Calculated properties

PBE+D3(BJ) predicts that a neutral Te monovacancy (6-fold site) in a sheet of ordered Sb2S1.5Te1.5 (calculated in a cell of 20 atoms) has an ionization energy of 5.55 eV. GGA-PBE predicts that the (010) surface of ordered TaAs0.5P0.5 in Imm2, #44 (slab thickness = 3.4 Å) has an ionization energy of 4.81 eV. GGA-PBEsol predicts that the (100) surface of ordered Sc0.75In0.25N in I4/mmm, #139 (slab thickness = 4.5 Å) has an ionization energy of 3.99 eV. GGA-PBE gives the (100) surface of Pb2SnSe3 in Immm, #71 (slab thickness = 8.5 Å) an ionization energy of 4.47 eV. r²SCAN+rVV10 predicts that a (001) film of SnSe (roughly 12 angstroms thick) has an ionization energy of 4.33 eV. RPBE+D3 predicts that the (110) surface of SnS2 in I-42d (9.5 Å film) has an ionization energy of 6.15 eV. Experiment gives SnS2 (P-3m1) an ionisation energy of 6.44 eV (single crystal, 300 K, slight surface contamination, possible band bending, XPS). MS2 predicts that the (11-20) surface of ordered CdSe0.5Te0.5 in P3m1, #156 (slab thickness = 4.5 Å) has an ionization energy of 5.86 eV. LDA predicts that a sheet of ordered SnS1.5Se0.5 in Pmc21, #26 (2 layers thick) (remark: doubtful) has an ionization energy of 6.61 eV. LDA gives the (100) surface of In3P2As in Imm2, #44 (slab thickness = 4.2 Å) an ionization energy of 5.43 eV. HSE06@PBE predicts that the (010) surface of fergusonite YNbO4 in C2/c (16.4 Å film) has an ionization energy of 8.32 eV. PBE0@PBE predicts that a sheet of ordered Hf0.75Zr0.25S2 in P-3m1, #164 (2 layers thick) has an ionization energy of 7.24 eV. GGA-PBEsol gives a (0001) film of Ba3GaN3 (about 8 Å thick, orientation given in the ordered crystal's axes, with indium in place of the outermost gallium) an ionization energy of 3.10 eV.